{"compound": "Ti2FeIr", "space_group": "Fm-3m", "system": "(110) surface, 4.3 Å film", "method": "r²SCAN", "remark": "doubtful", "vacuum work function [eV]": 4.3}
{"compound": "cubic intermetallic Sc2RuIr", "space_group": "Fm-3m, #225", "system": "(110) slab, slab thickness = 6.7 Å", "method": "TM", "vacuum work function [eV]": 4.4}
{"compound": "orthorhombic aluminum vanadium oxide Al2VO5", "space_group": "Cmcm, #63", "system": "(001) slab, slab thickness = 14.3 Å", "method": "r2SCAN-L", "vacuum work function [eV]": 5.4}
{"compound": "rhombohedral intermetallic Ba2SrAg", "space_group": "R3m, #160", "system": "(11-20) slab, slab thickness = 6.8 Å", "method": "GGA-PBEsol", "vacuum work function [eV]": 2.6}
{"compound": "orthorhombic intermetallic Sr3MgIn", "space_group": "Cmcm, #63", "system": "(010) slab, slab thickness = 11.0 Å", "method": "r2SCAN+SOC", "vacuum work function [eV]": 2.5}
{"compound": "hexagonal zirconium platinum silicide ZrPtSi", "space_group": "P-62m, #189", "system": "(10-10) slab, slab thickness = 15.1 Å", "method": "N12", "vacuum work function [eV]": 4.2}
{"compound": "CaMg4Au2", "space_group": "P42/mnm", "system": "(001) surface, 11.1 Å film", "method": "vdW-DF-cx", "vacuum work function [eV]": 3.1}
{"compound": "tetragonal barium iron silicide BaFe2Si2", "space_group": "I4/mmm, #139", "system": "(100) slab, slab thickness = 8.1 Å", "method": "LDA", "vacuum work function [eV]": 3.2}
{"compound": "tetragonal intermetallic LaYInGa", "space_group": "P4mm, #99", "system": "(110) slab, slab thickness = 7.8 Å", "method": "r2SCAN+SOC", "vacuum work function [eV]": 3.5}
{"compound": "tetragonal samarium cobalt silicide SmCo2Si2", "space_group": "I4/mmm, #139", "system": "(101) slab, slab thickness = 3.6 Å", "method": "GGA-PBEsol", "vacuum work function [eV]": 4.7}
{"compound": "IrNi5", "space_group": "Cm", "system": "(010) surface, 6.4 Å film", "method": "HSE", "remark": "doubtful", "vacuum work function [eV]": 4.3}
{"compound": "Nb2Rh3Zn", "space_group": "P4/mmm", "system": "(110) surface, 4.1 Å film", "method": "GGA-PBEsol", "vacuum work function [eV]": 4.3}
{"compound": "monoclinic intermetallic Pd5Al2", "space_group": "C2/c, #15", "system": "(001) slab, slab thickness = 10.7 Å", "method": "HSE", "vacuum work function [eV]": 4.5}
{"compound": "TiNb5Mo6", "space_group": "Immm", "system": "(001) surface, 13.5 Å film", "method": "vdW-DF3-opt2", "vacuum work function [eV]": 4.8}
{"compound": "trigonal intermetallic Rh3NiGa2", "space_group": "P-3m1, #164", "system": "(11-20) slab, slab thickness = 8.4 Å", "method": "r2SCAN+rVV10", "vacuum work function [eV]": 4.8}
{"compound": "trigonal manganese hafnium antimonide MnHfSb2", "space_group": "P-3m1, #164", "system": "(10-10) slab, slab thickness = 10.3 Å", "method": "BLYP", "vacuum work function [eV]": 4.2}